ScNb2Ru3 (P4/mmm); DFT (r2SCAN); small-sphere absorption in water over the 400–700 nm range 7.8 μm²/μm³; small-sphere absorption in water over the 700–1350 nm range 4.1 μm²/μm³
Y8In2Ga (C2/m); DFT (r2SCAN); formation energy -0.35 eV/atom